In-Ga-Zn oxide (amorphous, 3:2:1 metal atomic ratio), In atom (bonded to 6 O; 3.45 Å from the defect) at an O vacancy holding two H (charge 0; as two H on metals; the missing O was bonded to 1 In and 2 Ga; nearest metals Ga at 2.1 Å, In at 2.1 Å, Ga at 2.4 Å, Ga at 3.2 Å and In at 3.7 Å) by DFT (r2SCAN) (remark: such values missed their lab check, which had only other elements; a learned potential made the glass) => quadrupole coupling C_Q of ¹¹⁵In 300 MHz, field-gradient asymmetry η 0.72
non-crystalline In-Zn oxide of metal composition In:Zn = 2:1, In atom (bonded to 6 O; 2.67 Å from the defect) at two interstitial H from a split H2 (charge 0; as one H on metal and a hydroxyl; the metals nearest to either H are Zn at 1.6 Å, Zn at 1.7 Å, In at 2.6 Å, Zn at 2.6 Å and In at 2.6 Å) by DFT (r2SCAN) (remark: such values missed their lab check, which had only other elements; a learned potential made the glass) => quadrupole coupling C_Q of ¹¹⁵In -272 MHz, field-gradient asymmetry η 0.53
In-Ga-Zn oxide (amorphous, 10:1:1 metal atomic ratio), In atom (with a share of the trapped electrons; neighbours O at 2.12, 2.12 and 2.14 Å; nearest metal Ga at 2.69 Å; 2.64 Å from the defect) at interstitial H (charge -1; as a hydroxyl; nearest metals In at 2.6 Å, In at 2.6 Å, In at 2.8 Å, In at 2.9 Å and Zn at 2.9 Å) by DFT (r2SCAN) (remark: such values missed their lab check, which had only other elements; a learned potential made the glass; metals trap two of the electrons, and in HSE06 such forms are almost never as stable as charge +1; includes a lasting rearrangement of the glass) => quadrupole coupling C_Q of ¹¹⁵In 245 MHz, field-gradient asymmetry η 0.65
In-Ga-Zn oxide (amorphous, 3:1:1 metal atomic ratio), In atom (bonded to 5 O at 2.03 to 2.48 Å), defect-free quenched configuration #5 by HSE06 on r²SCAN geometries (remark: such values missed their lab check, which had only other elements; a learned potential made the glass) => quadrupole coupling C_Q of ¹¹⁵In 286 MHz
non-crystalline In-Ga oxide of metal composition In:Ga = 2:1, In atom (bonded to 5 O; to 6 O without the defect; 2.58 Å from the defect) at an O vacancy holding one H (charge -1; as H on metal; the missing O was bonded to 4 In; nearest metals In at 2.0 Å, In at 2.2 Å, In at 2.4 Å, In at 2.6 Å and Ga at 3.4 Å) by DFT (r2SCAN) (remark: such values missed their lab check, which had only other elements; a learned potential made the glass; it may ionize in a larger cell; metals trap two of the electrons, and in HSE06 such forms are almost never as stable as charge +1; includes a lasting rearrangement of the glass) => quadrupole coupling C_Q of ¹¹⁵In 335 MHz, field-gradient asymmetry η 0.50
amorphous In-Zn oxide (In:Zn = 5:1), In atom (with a share of the trapped electrons; neighbours O at 2.14, 2.22, 2.27, 2.30 and 2.43 Å; nearest metal Zn at 2.68 Å; 1.85 Å from the defect) at an O vacancy (charge 0; the missing O was bonded to 1 In and 2 Zn; nearest metals Zn at 1.6 Å, Zn at 1.6 Å, In at 1.8 Å, In at 3.1 Å and In at 3.6 Å) by HSE06 on r²SCAN geometries (remark: such values missed their lab check, which had only other elements; a learned potential made the glass) => quadrupole coupling C_Q of ¹¹⁵In -272 MHz, field-gradient asymmetry η 0.26
In-Ga-Zn oxide (amorphous, 2:3:1 metal atomic ratio), In atom (bonded to 5 O; 3.02 Å from the defect) at an O vacancy holding one H (charge +1; as H on metal; the missing O was bonded to 1 In and 2 Ga; nearest metals Ga at 1.6 Å, In at 2.5 Å, Ga at 2.8 Å, Ga at 2.8 Å and In at 3.2 Å) by DFT (r2SCAN) (remark: such values missed their lab check, which had only other elements; a learned potential made the glass; includes a lasting rearrangement of the glass) => quadrupole coupling C_Q of ¹¹⁵In 172 MHz, field-gradient asymmetry η 0.72
In-Ga-Zn oxide (amorphous, 4:1:1 metal atomic ratio), In atom (neighbours O at 2.11, 2.14, 2.15, 2.27 and 2.35 Å; H at 1.93 Å; nearest metal In at 3.19 Å; 1.93 Å from the defect) at an O vacancy holding one H (charge +1; as H on metal; the missing O was bonded to 4 In; nearest metals In at 2.1 Å, In at 2.2 Å, In at 2.3 Å, In at 2.8 Å and In at 3.8 Å) by DFT (r2SCAN) (remark: such values missed their lab check, which had only other elements; a learned potential made the glass) => quadrupole coupling C_Q of ¹¹⁵In 240 MHz, field-gradient asymmetry η 0.45
amorphous In-Ga-Zn oxide (In:Ga:Zn = 5:1:6), In atom (bonded to 6 O; 3.82 Å from the defect) at an O vacancy holding two H (charge +2; as one H on metal and a hydroxyl; the missing O was bonded to 1 In and 2 Zn; nearest metals Zn at 1.9 Å, Zn at 2.0 Å, In at 2.2 Å, Zn at 2.7 Å and Zn at 3.1 Å) by DFT (r2SCAN) (remark: such values missed their lab check, which had only other elements; a learned potential made the glass) => quadrupole coupling C_Q of ¹¹⁵In 107 MHz, field-gradient asymmetry η 0.46
non-crystalline In-Ga oxide of metal composition In:Ga = 3:1, In atom (bonded to 5 O and 1 H; to 5 O without the defect; 2.03 Å from the defect) at interstitial H (charge -1; as H on metal; nearest metals In at 1.9 Å, In at 2.0 Å, Ga at 2.7 Å, In at 3.2 Å and In at 3.2 Å) by DFT (r2SCAN) (remark: such values missed their lab check, which had only other elements; a learned potential made the glass; usually not the lowest form at this charge; includes a lasting rearrangement of the glass) => quadrupole coupling C_Q of ¹¹⁵In -253 MHz, field-gradient asymmetry η 0.71